Computed values

At the DFT-r2SCAN level, an O atom (bonded to 2 Ga and 1 Zn; 2.86 Å from the defect) at interstitial H (charge -1; as H on metal; nearest metals Zn at 1.6 Å, Zn at 1.7 Å, Ga at 3.2 Å, Ga at 3.2 Å and Ga at 3.5 Å) in a-Ga-Zn-O (cation ratio Ga:Zn = 1:1) (remark: such values missed their lab check; a learned potential made the glass; usually not the lowest form at this charge; includes a lasting rearrangement of the glass) shows an oxygen-17 quadrupolar coupling C_Q of 5.77 MHz and an EFG asymmetry parameter η of 0.33.
At the HSE06-D3(BJ)//r2SCAN+rVV10 level, the reaction C(CH3)3* → H* + CH2C(CH3)2(g) (β-hydride elimination; the group's β H atom goes to the In atom that bore the alkyl) at two bonded surface atoms (In-C(CH3)3 and bare Sb) on otherwise clean InSb(110) (1.80 nm² cell) (remark: not checked against measurements; its electronic state is in doubt) shows a net reaction energy to the desorbed, separated products of 1.53 eV.
At the HISS level, Ga on the P site (GaP) in zincblende GaP [F-43m, cubic] (total spin moment of 2 μB in the 0 charge state and 1 μB in the -1 charge state) (remark: the spin is unsure; this method missed its lab check) shows a (0/-) thermodynamic transition level above the valence band edge of 1.01 eV and a (0/-) thermodynamic transition level below the conduction band edge of 1.53 eV.
At the DFT-PBEsol level, the band of the torsion of OH bonded to Ge (the lower in wavenumber of 2 such; one mode per cell) at the reacting site after the step O-H* + Hf(NEtMe)4 → O-Hf(NEtMe)3* + HNEtMe on (2×1)-reconstructed Ge(100) surface with each dimer capped by one OH and one H and all OH on the same side of the row (in-plane cell area of 1.3 nm²) (remark: not checked against measurements; the product may have lower forms) shows a per-cell infrared absorption intensity for light polarized normal to the surface of 1.7 km/mol.